First-principles data

PET-OMAD-S (machine-learned potential) predicts that Ag6GaSb (space group Pmm2) has a formation energy per atom of 0.00 eV atom⁻¹.
GGA-PBE gives a sheet of GeSe (+1.5% biaxial strain in its plane) an ionization potential of 5.08 eV.